Calculated properties

* palladium, Ca substitutional (CaPd), 1-in-27 replacement: MS-PBEl density of states N(E) averaged over approximately EF ± 0.4 eV 1.506 states/eV per atom